Within Boltzmann equation in the hybrid HSE06, natisite-type Li2O5SiV (temperature: 300) is found to have an average phonon broadening relative to mode frequency at 300 K from the BTE with the HSE06 hybrid functional of 10.20 %.
Within Boltzmann equation in the hybrid HSE06, Hg4MgTe5 (space group I-4m2, no. 119) is found to have an average phonon broadening relative to mode frequency at 300 K from the BTE with the HSE06 hybrid functional of 4.78 %.
Within Boltzmann equation in the hybrid HSE06, Hg3MgSe4 (space group P-43m, no. 215) (temperature: 300) is found to have an average phonon broadening relative to mode frequency at 300 K from the BTE with the HSE06 hybrid functional of 8.60 %.
Within Boltzmann equation in the hybrid HSE06, Li3NiFe4O8 (space group P-4m2) (temperature: 300) is found to have an average phonon broadening relative to mode frequency at 300 K from the BTE with the HSE06 hybrid functional of 3.53 %.
Within Boltzmann equation in the hybrid HSE06, ScVO3 (space group Pnma) (temperature: 300) is found to have an average phonon broadening relative to mode frequency at 300 K from the BTE with the HSE06 hybrid functional of 2.99 % and a proportion of lattice thermal conductivity due to interband phonon tunnelling at 300 K (Boltzmann transport, HSE06) of 17.57 %.
Within Boltzmann equation in the hybrid HSE06, F6MgNi2 (space group P42/mnm, no. 136) (temperature: 300, grain: 20) is found to have an average phonon broadening relative to mode frequency at 300 K from the BTE with the HSE06 hybrid functional of 1.44 % and a proportion of lattice thermal conductivity due to interband phonon tunnelling at 300 K (Boltzmann transport, HSE06) of 4.05 %.
Li3Ni5O10 (space group P-1, no. 2) (temperature: 300) was studied in Boltzmann equation in the hybrid HSE06, where its average phonon broadening relative to mode frequency at 300 K from the BTE with the HSE06 hybrid functional equals 2.99 % and its proportion of lattice thermal conductivity due to interband phonon tunnelling at 300 K (Boltzmann transport, HSE06) equals 10.87 %.
Within Boltzmann equation in the hybrid HSE06, Ho2O2Pb (space group Cmcm, no. 63) (temperature: 300) is found to have an average phonon broadening relative to mode frequency at 300 K from the BTE with the HSE06 hybrid functional of 1.29 % and a proportion of lattice thermal conductivity due to interband phonon tunnelling at 300 K (Boltzmann transport, HSE06) of 1.90 %.
Within Boltzmann equation in the hybrid HSE06, Au3Rb3Sb2 (space group R-3m, no. 166) is found to have an average phonon broadening relative to mode frequency at 300 K from the BTE with the HSE06 hybrid functional of 22.85 %.
Within Boltzmann equation in the hybrid HSE06+D3, alpha-OSn (temperature: 300) is found to have an average phonon broadening relative to mode frequency at 300 K from the BTE with the HSE06 hybrid functional of 4.07 % and a proportion of lattice thermal conductivity due to interband phonon tunnelling at 300 K (Boltzmann transport, HSE06) of 2.62 %.
Within Boltzmann equation in the hybrid HSE06, CsCu3O2 (space group P-3m1) (temperature: 300) (remark: relaxed again to a volume 8% larger than its try's) is found to have an average phonon broadening relative to mode frequency at 300 K from the BTE with the HSE06 hybrid functional of 10.84 %.
GdKS4 (space group P4/nbm, no. 125) (temperature: 300) was studied in Boltzmann equation in the hybrid HSE06, where its average phonon broadening relative to mode frequency at 300 K from the BTE with the HSE06 hybrid functional equals 2.16 % and its proportion of lattice thermal conductivity due to interband phonon tunnelling at 300 K (Boltzmann transport, HSE06) equals 4.63 %.